Simulation summary

According to DFT-PBEsol, Ba2BiO6Sn [Fm-3m] has a near-Fermi-level density of states (DOS, window half-width ≈ 0.4 eV) of 0.107 states/eV per atom, a polycrystalline shear modulus in the Voigt-Reuss-Hill approximation of 77.32 GPa, a polycrystalline Young's modulus (Hill) of 194.4 GPa, an elastic constant C11 of 262.6 GPa, an elastic constant C12 of 68.78 GPa and an elastic constant C44 of 66.45 GPa.

According to r2SCAN+D3(BJ), a B-for-C substitution (B_C) in C2CsO2 [C2/m] (substituted fraction x = 1/16) has a total magnetic moment per cell of 1 Bohr magnetons and a largest local magnetic moment (spin contribution) of 0.110 Bohr magnetons.

According to hybrid DFT (HSE06), a S-for-O substitution (S_O) (site 1 of 3) in Ba2CuO7Si2 [P-42_1m] (substituted fraction x = 1/28) (remark: doubtful) has a calculated largest E_g near the Fermi energy of 3.360 eV.

At the MS-PBEl level, Mg9Si5 [P6_3/m] (remark: doubtful: it includes the strain energy of another functional's geometry) shows a formation energy per atom of -0.10 eV/atom.